Computed values

Be<sub>2</sub>CdZnO<sub>4</sub> (space group P3m1, no. 156)
functional: r2SCAN+D3(BJ)-ATM
remark: doubtful
mean electronic dielectric constant ε<sub>∞</sub>: 4.387
directionally averaged long-wavelength refractive index: 2.095

Ba<sub>3</sub>Y<sub>4</sub>O<sub>9</sub> (space group R3, no. 146)
functional: PBEsol
mean electronic dielectric constant ε<sub>∞</sub>: 4.276
directionally averaged long-wavelength refractive index: 2.068
extraordinary minus ordinary refractive index: 0.024